First-principles data

DFT-r2SCAN predicts that tetragonal TiMn$_2$Rh (P4/mmm) has a density of 7.58 g/cm³, an energy above competing phases of 23 meV/atom, a cohesive energy of 4.58 eV/atom and a states at Fermi level of 0.39 per eV per atom.
DFT-PBEsol gives tetragonal HfFeGaH (P4/nmm) a density of 10.70 g/cm³, an energy above competing phases of 60 meV/atom and a states at Fermi level of 0.51 per eV per atom.
In the lab, Ni2P2O7 (β, C2/m) shows a density of 4.1698 g/cm³ (single crystal, 853 K, X-ray density, high-temperature Weissenberg X-ray). r²SCAN+U predicts that sigma-nickel pyrophosphate (P2$_1$/c) has a density of 4.23 g/cm³ and an energy above competing phases of -14 meV/atom.
r²SCAN+rVV10 gives monoclinic Sc$_3$Si$_4$Bi$_3$ (C2/m) a density of 6.33 g/cm³, an energy above competing phases of 66 meV/atom, a cohesive energy of 4.42 eV/atom and a states at Fermi level of 0.35 per eV per atom.
r²SCAN+rVV10 predicts that orthorhombic MgMn$_2$Rh$_2$P$_4$ (Cmcm) has a density of 5.74 g/cm³, an energy above competing phases of 116 meV/atom, a cohesive energy of 4.47 eV/atom and a states at Fermi level of 0.28 per eV per atom.
DFT-r2SCAN gives orthorhombic GdNbSiN$_4$ (Cmcm) a density of 7.23 g/cm³, an energy above competing phases of 177 meV/atom, a cohesive energy of 6.15 eV/atom and a states at Fermi level of 0.03 per eV per atom.
DFT-r2SCAN predicts that tetragonal W$_3$GeSi$_5$ (P$\bar{4}$m2) has a density of 10.31 g/cm³, an energy above competing phases of 38 meV/atom, a cohesive energy of 5.90 eV/atom and a states at Fermi level of 0.07 per eV per atom.
r²SCAN+rVV10 gives orthorhombic ZnCrTiSe$_3$S (Pmm2) a density of 5.10 g/cm³, an energy above competing phases of 21 meV/atom and a cohesive energy of 4.17 eV/atom.
DFT-r2SCAN gives cubic Fe$_5$Co$_3$ (Im$\bar{3}$m) a density of 8.30 g/cm³, an energy above competing phases of -1 meV/atom, a cohesive energy of 4.87 eV/atom and a states at Fermi level of 0.24 per eV per atom.
DFT-r2SCAN predicts that orthorhombic Eu$_3$Dy$_2$Si$_3$ (Fmm2) has a density of 6.85 g/cm³, an energy above competing phases of 35 meV/atom and a states at Fermi level of 0.55 per eV per atom.
r²SCAN+rVV10 gives PbAuInO5 (P212121) a density of 9.02 g/cm³, an energy above competing phases of 12 meV/atom and a cohesive energy of 4.03 eV/atom.
DFT-r2SCAN gives orthorhombic Mo$_3$Ge$_2$ (Pnma) a density of 9.11 g/cm³, an energy above competing phases of 170 meV/atom, a cohesive energy of 4.91 eV/atom and a states at Fermi level of 0.75 per eV per atom.